Compound  Symmetry  Functional  Result
La3 Sc2 Se7  C2/m  r2SCAN+rVV10  worst-axis ρ0λ 472 ×10⁻¹⁶ Ω m²
Au4 Ta3  I4/mmm  r2SCAN  worst-axis ρ0λ 58.0 ×10⁻¹⁶ Ω m²
Co5 Ga4 Ge1  P4/mmm  r2SCAN  worst-axis ρ0λ 33.1 ×10⁻¹⁶ Ω m²; spin polarisation of the current 13 %
Au1 Cu1 Mg1 Rh1  Pmmm  r2SCAN  worst-axis ρ0λ 10.6 ×10⁻¹⁶ Ω m²
Cr1 Ni1 Ru3  P2_1/m  r2SCAN  worst-axis ρ0λ 18.2 ×10⁻¹⁶ Ω m²; spin polarisation of the current 20 %
HfPd4Zn2Sn  P4/mmm  r2SCAN  worst-axis ρ0λ 14.5 ×10⁻¹⁶ Ω m²
Cu2 Ni1 Zn5  I4/mmm  r2SCAN  worst-axis ρ0λ 8.53 ×10⁻¹⁶ Ω m²
Ga1 Ge1 N1 Sc4  Cmcm  r2SCAN  worst-axis ρ0λ 156 ×10⁻¹⁶ Ω m²